Relaxed structures from a DFT study of interstitial O at the perfect basal screw dislocation in AlN (P63mc)

They can include metastable forms and reference structures, such as a clean host or a free molecule. Learned potentials proposed many of the starting structures, and made any amorphous part.

The defect in the perfect supercell (Al288N288O, charge -2), relaxed in r2SCAN:
577
Lattice="16.144 -14.9349 0 16.144 14.9349 0 0 0 12.4276" pbc="T T T"
N 17.932 -13.052 0
Al 14.347 -12.462 0
N 14.338 -10.56 0
N 19.717 -10.541 0
Al 12.547 -9.976 0
Al 17.936 -9.976 0
N 12.543 -8.076 0
N 17.922 -8.067 0
N 23.327 -8.079 0
Al 8.962 -7.494 0
Al 14.337 -7.484 0
Al 19.728 -7.507 0
N 8.966 -5.604 0
N 14.337 -5.583 0
N 19.724 -5.594 0
N 25.117 -5.589 0
Al 7.17 -5.01 0
Al 12.542 -4.991 0
Al 17.932 -5.004 0
Al 23.319 -5.014 0
N 7.17 -3.135 0
N 12.546 -3.094 0
N 17.933 -3.101 0
N 23.319 -3.107 0
N 28.702 -3.096 0
Al 3.566 -2.535 0
Al 8.932 -2.471 0
Al 14.337 -2.505 0
Al 19.728 -2.521 0
Al 25.113 -2.519 0
N 3.449 -0.711 0
N 8.934 -0.581 0
N 14.346 -0.606 0
N 19.729 -0.619 0
N 25.11 -0.617 0
N 30.485 -0.604 0
Al 1.766 -0.028 0
Al 12.545 -0.013 0
Al 17.935 -0.028 0
Al 23.316 -0.032 0
Al 28.697 -0.02 0
Al 7.031 0.053 0
O 5.383 0.74 0
N 12.57 1.889 0
N 17.939 1.872 0
N 23.315 1.868 0
N 28.692 1.88 0
N 7.33 2.041 0
Al 3.628 2.457 0
Al 9.056 2.531 0
Al 14.357 2.471 0
Al 19.731 2.459 0
Al 25.109 2.46 0
N 9.025 4.434 0
N 14.361 4.371 0
N 19.732 4.356 0
N 25.107 4.357 0
Al 7.189 4.928 0
Al 23.315 4.947 0
Al 12.566 4.965 0
Al 17.939 4.952 0
N 17.937 6.847 0
N 23.315 6.84 0
N 12.565 6.866 0
Al 8.972 7.437 0
Al 19.732 7.437 0
Al 14.359 7.45 0
N 14.358 9.348 0
N 19.728 9.324 0
Al 12.566 9.941 0
Al 17.933 9.92 0
N 17.906 11.794 0
Al 14.356 12.431 0
Al 4.555 0.055 1.43
N 9.853 -3.094 1.55
Al 9.838 -0.004 1.541
Al 6.252 2.454 1.511
N 15.236 -13.044 1.554
Al 17.047 -12.461 1.552
N 11.651 -10.569 1.553
N 17.028 -10.553 1.556
Al 15.239 -9.974 1.553
Al 20.618 -10.006 1.563
N 9.858 -8.088 1.554
N 15.232 -8.07 1.554
N 20.622 -8.077 1.558
Al 11.647 -7.484 1.553
Al 17.028 -7.483 1.551
Al 22.419 -7.508 1.551
N 6.278 -5.612 1.557
N 11.648 -5.586 1.553
N 17.028 -5.581 1.553
N 22.42 -5.594 1.554
Al 9.851 -4.99 1.55
Al 15.235 -4.995 1.553
Al 20.625 -5.013 1.552
Al 26.014 -5.004 1.553
N 4.483 -3.134 1.553
N 15.238 -3.095 1.553
N 20.626 -3.107 1.553
N 26.012 -3.101 1.554
Al 6.286 -2.536 1.573
Al 11.64 -2.497 1.551
Al 17.033 -2.514 1.553
Al 22.42 -2.522 1.553
Al 27.806 -2.511 1.554
N 0.866 -0.604 1.566
N 11.653 -0.6 1.552
N 17.038 -0.613 1.553
N 22.419 -0.62 1.553
N 27.799 -0.611 1.555
Al 15.242 -0.021 1.553
Al 20.626 -0.032 1.553
Al 26.007 -0.027 1.554
Al 31.383 -0.011 1.558
N 9.906 1.899 1.567
N 15.252 1.879 1.555
N 20.627 1.868 1.554
N 26.004 1.872 1.554
Al 11.679 2.478 1.563
Al 17.043 2.464 1.554
Al 22.42 2.457 1.554
Al 27.798 2.466 1.553
N 6.279 4.393 1.558
N 11.681 4.382 1.559
N 17.046 4.362 1.555
N 22.42 4.354 1.554
Al 20.627 4.947 1.554
Al 9.885 4.979 1.563
Al 15.253 4.958 1.555
Al 26.003 4.952 1.553
N 20.626 6.84 1.555
N 9.88 6.879 1.562
N 15.251 6.855 1.555
Al 17.046 7.443 1.557
Al 22.419 7.436 1.554
Al 11.67 7.455 1.556
N 17.042 9.334 1.561
N 11.668 9.355 1.554
Al 15.255 9.941 1.555
Al 20.628 9.926 1.554
N 15.244 11.837 1.556
Al 17.046 12.434 1.55
N 6.347 -0.713 1.669
N 4.403 2.042 1.681
N 17.9 -13.034 3.129
Al 14.343 -12.461 3.106
N 14.336 -10.559 3.108
N 19.697 -10.499 3.147
Al 12.546 -9.975 3.106
Al 17.914 -9.954 3.114
N 12.543 -8.075 3.107
N 17.917 -8.053 3.109
N 23.324 -8.068 3.112
Al 8.964 -7.494 3.107
Al 14.337 -7.482 3.106
Al 19.725 -7.496 3.105
N 8.971 -5.603 3.107
N 14.338 -5.582 3.107
N 19.723 -5.587 3.107
N 25.116 -5.582 3.109
Al 7.174 -5.015 3.115
Al 12.542 -4.992 3.106
Al 17.93 -5.003 3.106
Al 23.318 -5.007 3.105
N 7.187 -3.143 3.133
N 12.547 -3.093 3.105
N 17.932 -3.1 3.107
N 23.319 -3.103 3.106
N 28.702 -3.096 3.109
Al 3.604 -2.469 3.083
Al 8.958 -2.501 3.108
Al 14.338 -2.506 3.105
Al 19.727 -2.52 3.106
Al 25.113 -2.517 3.107
N 3.603 -0.579 3.077
N 8.993 -0.603 3.124
N 14.348 -0.607 3.106
N 19.729 -0.618 3.106
N 25.11 -0.616 3.107
N 30.484 -0.604 3.112
Al 1.816 -0.003 3.093
Al 7.186 -0.027 3.127
Al 12.549 -0.015 3.104
Al 17.935 -0.027 3.106
Al 23.316 -0.032 3.107
Al 28.697 -0.019 3.109
N 7.173 1.885 3.102
N 12.572 1.885 3.115
N 17.939 1.872 3.108
N 23.315 1.868 3.107
N 28.69 1.881 3.107
Al 8.961 2.474 3.095
Al 14.357 2.47 3.111
Al 19.731 2.459 3.108
Al 25.108 2.461 3.107
N 8.976 4.383 3.106
N 14.361 4.371 3.11
N 19.732 4.356 3.108
N 25.107 4.359 3.107
Al 23.315 4.949 3.108
Al 7.171 4.957 3.101
Al 12.568 4.965 3.111
Al 17.941 4.952 3.109
N 17.94 6.847 3.11
N 23.315 6.843 3.11
N 12.567 6.865 3.11
Al 8.971 7.45 3.11
Al 19.733 7.442 3.109
Al 14.359 7.452 3.109
N 19.732 9.332 3.111
N 14.356 9.35 3.109
Al 12.564 9.94 3.109
Al 17.948 9.947 3.105
N 17.945 11.843 3.104
Al 14.355 12.432 3.108
Al 3.539 2.532 3.175
Al 4.484 -0.003 4.638
Al 6.268 2.475 4.649
N 15.224 -13.048 4.665
Al 17.016 -12.454 4.668
N 11.649 -10.568 4.66
N 17.015 -10.548 4.667
Al 15.229 -9.968 4.663
Al 20.623 -9.952 4.671
N 9.858 -8.085 4.662
N 15.23 -8.067 4.662
N 20.628 -8.051 4.668
Al 11.648 -7.484 4.66
Al 17.026 -7.478 4.662
Al 22.424 -7.485 4.661
N 6.272 -5.605 4.666
N 11.652 -5.587 4.661
N 17.028 -5.578 4.662
N 22.421 -5.581 4.662
Al 9.855 -4.994 4.66
Al 15.234 -4.994 4.66
Al 20.624 -5.005 4.659
Al 26.013 -4.999 4.661
N 4.483 -3.091 4.656
N 9.865 -3.098 4.663
N 15.239 -3.094 4.659
N 20.625 -3.101 4.66
N 26.012 -3.098 4.662
Al 6.279 -2.498 4.658
Al 11.65 -2.501 4.661
Al 17.034 -2.512 4.659
Al 22.42 -2.519 4.66
Al 27.807 -2.509 4.661
N 0.899 -0.597 4.658
N 6.281 -0.602 4.682
N 11.668 -0.602 4.664
N 17.039 -0.612 4.66
N 22.419 -0.618 4.66
N 27.799 -0.61 4.662
Al 9.87 -0.007 4.663
Al 15.244 -0.02 4.659
Al 20.625 -0.032 4.66
Al 26.007 -0.026 4.661
Al 31.396 -0.014 4.659
N 4.473 1.902 4.684
N 9.87 1.895 4.661
N 15.253 1.879 4.663
N 20.627 1.868 4.661
N 26.002 1.873 4.66
Al 11.659 2.476 4.66
Al 17.044 2.465 4.662
Al 22.42 2.458 4.66
Al 27.796 2.467 4.66
N 6.273 4.386 4.661
N 11.667 4.378 4.661
N 17.046 4.363 4.662
N 22.419 4.355 4.661
Al 20.627 4.95 4.662
Al 9.867 4.961 4.66
Al 15.255 4.961 4.662
Al 26.001 4.954 4.661
N 20.626 6.843 4.663
N 9.874 6.865 4.662
N 15.255 6.86 4.662
Al 22.417 7.44 4.663
Al 11.665 7.451 4.661
Al 17.049 7.453 4.661
N 17.047 9.349 4.661
N 11.665 9.352 4.662
Al 15.258 9.945 4.66
Al 20.628 9.948 4.657
N 15.254 11.843 4.66
Al 17.055 12.442 4.656
N 17.921 -13.035 6.214
Al 14.333 -12.461 6.214
N 14.33 -10.559 6.214
N 19.717 -10.542 6.214
Al 12.542 -9.974 6.214
Al 17.926 -9.965 6.214
N 12.542 -8.075 6.214
N 17.926 -8.06 6.214
N 23.323 -8.068 6.214
Al 8.961 -7.489 6.214
Al 14.335 -7.481 6.214
Al 19.724 -7.476 6.214
N 8.963 -5.593 6.214
N 14.338 -5.581 6.214
N 19.721 -5.575 6.214
N 25.115 -5.585 6.214
Al 7.167 -4.995 6.214
Al 12.544 -4.992 6.214
Al 17.928 -4.995 6.214
Al 23.32 -5.001 6.214
N 7.173 -3.102 6.214
N 12.552 -3.094 6.214
N 17.931 -3.095 6.214
N 23.319 -3.1 6.214
N 28.705 -3.095 6.214
Al 3.596 -2.488 6.214
Al 8.961 -2.5 6.214
Al 14.342 -2.505 6.214
Al 19.727 -2.518 6.214
Al 25.113 -2.514 6.214
N 3.589 -0.594 6.214
N 8.975 -0.6 6.214
N 14.353 -0.606 6.214
N 19.729 -0.617 6.214
N 25.109 -0.614 6.214
N 30.493 -0.605 6.214
Al 1.8 -0.006 6.214
Al 7.172 -0.003 6.214
Al 12.558 -0.012 6.214
Al 17.935 -0.028 6.214
Al 23.316 -0.031 6.214
Al 28.701 -0.02 6.214
N 7.174 1.9 6.214
N 12.562 1.888 6.214
N 17.94 1.871 6.214
N 23.315 1.869 6.214
N 28.685 1.879 6.214
Al 3.58 2.484 6.214
Al 8.964 2.477 6.214
Al 14.352 2.471 6.214
Al 19.732 2.459 6.214
Al 25.108 2.461 6.214
N 8.972 4.381 6.214
N 14.357 4.372 6.214
N 19.732 4.356 6.214
N 25.107 4.359 6.214
Al 23.315 4.949 6.214
Al 7.172 4.959 6.214
Al 12.562 4.963 6.214
Al 17.942 4.957 6.214
N 23.315 6.843 6.214
N 12.566 6.864 6.214
N 17.942 6.854 6.214
Al 8.972 7.447 6.214
Al 14.358 7.453 6.214
Al 19.735 7.451 6.214
N 19.734 9.347 6.214
N 14.358 9.352 6.214
Al 12.564 9.94 6.214
Al 17.945 9.949 6.214
N 17.941 11.844 6.214
Al 14.36 12.432 6.214
N 6.281 -0.602 7.746
N 4.473 1.902 7.744
N 15.224 -13.048 7.763
Al 17.016 -12.454 7.76
N 11.649 -10.568 7.768
N 17.015 -10.548 7.761
Al 15.229 -9.968 7.765
Al 20.623 -9.952 7.757
N 9.858 -8.085 7.766
N 15.23 -8.067 7.766
N 20.628 -8.051 7.76
Al 11.648 -7.484 7.768
Al 17.026 -7.478 7.766
Al 22.424 -7.485 7.767
N 6.272 -5.605 7.762
N 11.652 -5.587 7.767
N 17.028 -5.578 7.766
N 22.421 -5.581 7.767
Al 9.855 -4.994 7.768
Al 15.234 -4.994 7.768
Al 20.624 -5.005 7.769
Al 26.013 -4.999 7.767
N 4.483 -3.091 7.773
N 9.865 -3.098 7.765
N 15.239 -3.094 7.769
N 20.625 -3.101 7.768
N 26.012 -3.098 7.767
Al 6.279 -2.498 7.77
Al 11.65 -2.501 7.767
Al 17.033 -2.512 7.769
Al 22.42 -2.519 7.769
Al 27.807 -2.509 7.767
N 0.899 -0.597 7.77
N 11.668 -0.602 7.764
N 17.039 -0.612 7.768
N 22.419 -0.618 7.768
N 27.799 -0.61 7.766
Al 4.484 -0.003 7.79
Al 9.87 -0.007 7.765
Al 15.244 -0.02 7.769
Al 20.625 -0.032 7.768
Al 26.007 -0.026 7.767
Al 31.396 -0.014 7.769
N 9.87 1.895 7.767
N 15.253 1.879 7.765
N 20.627 1.868 7.768
N 26.002 1.873 7.768
Al 6.268 2.475 7.779
Al 11.659 2.476 7.768
Al 17.044 2.465 7.766
Al 22.42 2.458 7.768
Al 27.796 2.467 7.769
N 6.273 4.386 7.767
N 11.667 4.378 7.767
N 17.046 4.363 7.766
N 22.419 4.355 7.767
Al 20.627 4.95 7.767
Al 9.867 4.961 7.768
Al 15.255 4.961 7.766
Al 26.001 4.954 7.767
N 20.626 6.843 7.766
N 9.874 6.865 7.766
N 15.255 6.86 7.766
Al 22.417 7.44 7.765
Al 11.665 7.451 7.767
Al 17.049 7.453 7.767
N 17.047 9.349 7.767
N 11.665 9.352 7.767
Al 15.258 9.945 7.768
Al 20.628 9.948 7.771
N 15.254 11.843 7.768
Al 17.055 12.442 7.772
N 17.9 -13.034 9.299
Al 14.343 -12.461 9.322
N 14.336 -10.559 9.321
N 19.697 -10.499 9.281
Al 12.546 -9.975 9.322
Al 17.914 -9.954 9.314
N 12.543 -8.075 9.321
N 17.917 -8.053 9.319
N 23.324 -8.068 9.317
Al 8.964 -7.494 9.322
Al 14.337 -7.482 9.322
Al 19.725 -7.496 9.323
N 8.971 -5.603 9.321
N 14.338 -5.582 9.322
N 19.723 -5.587 9.321
N 25.116 -5.582 9.319
Al 7.173 -5.015 9.313
Al 12.542 -4.992 9.323
Al 17.93 -5.003 9.322
Al 23.318 -5.007 9.323
N 7.187 -3.143 9.295
N 12.547 -3.093 9.323
N 17.932 -3.1 9.322
N 23.319 -3.103 9.322
N 28.702 -3.096 9.319
Al 3.604 -2.469 9.345
Al 8.958 -2.501 9.32
Al 14.338 -2.506 9.323
Al 19.727 -2.52 9.323
Al 25.113 -2.517 9.322
N 8.993 -0.603 9.305
N 14.348 -0.607 9.322
N 19.729 -0.618 9.322
N 25.11 -0.616 9.321
N 30.484 -0.604 9.316
Al 1.816 -0.003 9.335
Al 7.185 -0.027 9.301
Al 12.549 -0.015 9.324
Al 17.935 -0.027 9.322
Al 23.316 -0.032 9.321
Al 28.697 -0.019 9.319
N 7.173 1.885 9.326
N 12.572 1.885 9.313
N 17.939 1.872 9.32
N 23.315 1.868 9.321
N 28.69 1.881 9.321
Al 3.539 2.532 9.253
Al 8.961 2.474 9.333
Al 14.357 2.47 9.318
Al 19.731 2.459 9.321
Al 25.108 2.461 9.322
N 8.976 4.383 9.322
N 14.361 4.371 9.318
N 19.732 4.356 9.32
N 25.107 4.359 9.321
Al 23.315 4.949 9.32
Al 7.171 4.957 9.327
Al 12.568 4.965 9.317
Al 17.941 4.952 9.32
N 17.94 6.847 9.319
N 23.315 6.843 9.319
N 12.567 6.865 9.318
Al 8.971 7.45 9.318
Al 19.733 7.442 9.319
Al 14.359 7.452 9.319
N 19.732 9.332 9.317
N 14.356 9.35 9.319
Al 12.564 9.94 9.32
Al 17.948 9.947 9.323
N 17.945 11.843 9.324
Al 14.355 12.432 9.32
N 3.603 -0.579 9.351
N 4.403 2.042 10.747
N 6.346 -0.713 10.759
N 15.236 -13.044 10.874
Al 17.047 -12.461 10.876
N 11.651 -10.569 10.875
N 17.028 -10.553 10.872
Al 15.239 -9.974 10.875
Al 20.618 -10.006 10.865
N 9.858 -8.088 10.875
N 15.232 -8.07 10.874
N 20.622 -8.077 10.871
Al 11.647 -7.484 10.875
Al 17.028 -7.483 10.877
Al 22.419 -7.508 10.877
N 6.278 -5.612 10.871
N 11.648 -5.586 10.875
N 17.028 -5.581 10.876
N 22.42 -5.594 10.874
Al 9.851 -4.99 10.878
Al 15.235 -4.995 10.876
Al 20.625 -5.013 10.876
Al 26.014 -5.004 10.875
N 4.483 -3.134 10.875
N 9.853 -3.094 10.878
N 15.238 -3.095 10.875
N 20.626 -3.107 10.875
N 26.012 -3.101 10.874
Al 6.286 -2.536 10.856
Al 11.64 -2.497 10.877
Al 17.033 -2.514 10.875
Al 22.42 -2.522 10.876
Al 27.806 -2.511 10.874
N 0.866 -0.604 10.862
N 11.653 -0.6 10.876
N 17.038 -0.613 10.875
N 22.419 -0.62 10.875
N 27.799 -0.611 10.873
Al 9.838 -0.004 10.887
Al 15.242 -0.021 10.875
Al 20.626 -0.032 10.875
Al 26.007 -0.027 10.874
Al 31.383 -0.011 10.87
N 9.906 1.899 10.862
N 15.252 1.879 10.873
N 20.627 1.868 10.874
N 26.004 1.872 10.874
Al 6.252 2.454 10.917
Al 11.679 2.478 10.866
Al 17.043 2.464 10.874
Al 22.42 2.457 10.874
Al 27.798 2.466 10.875
N 6.279 4.393 10.87
N 11.681 4.382 10.869
N 17.046 4.362 10.873
N 22.42 4.354 10.874
Al 20.627 4.947 10.874
Al 9.885 4.979 10.866
Al 15.253 4.958 10.873
Al 26.003 4.952 10.875
N 20.626 6.84 10.873
N 9.88 6.879 10.866
N 15.251 6.855 10.873
Al 17.046 7.443 10.871
Al 22.419 7.436 10.874
Al 11.67 7.455 10.872
N 17.042 9.334 10.867
N 11.668 9.355 10.874
Al 15.255 9.941 10.873
Al 20.628 9.926 10.874
N 15.244 11.837 10.872
Al 17.046 12.434 10.878
Al 4.555 0.055 10.999
